| Crystal | System | Method | Remark | Result |
|---|---|---|---|---|
| 5-layer stack of H-MoTe2 in AbA BcB AbA BcB AbA stacking | anion positions in capital letters, lowest atomic plane first | optB86b-vdW | not checked against measurements | interlayer distance between the facing atomic planes of layers 1 and 2 from the bottom 3.446 Å; interlayer distance between the facing atomic planes of layers 2 and 3 from the bottom 3.451 Å; interlayer distance between the facing atomic planes of layers 3 and 4 from the bottom 3.451 Å; interlayer distance between the facing atomic planes of layers 4 and 5 from the bottom 3.446 Å |
| one potassium atom on an unsupported, defect-free monolayer of 1H-TaS$_{2}$ | in its adsorbed configuration | rev-vdW-DF2 | - | Q$_{B}$(K) 0.88 e; Hirshfeld-partitioned spin magnetization on K 0.00 μB; total magnetic moment 0 μB; shortest K-S distance 3.06 Å |